Crystal  Symmetry  Case  Theory  Constringence including spin-orbit effects
Cs$_{2}$NaIrF$_{6}$  Fm$\bar{3}$m, No. 225  gap: G0W0, wavelength: 589, thickness: 500  an independent-particle absorption spectrum with spin-orbit coupling (PBE, with G0W0's shift)  104.5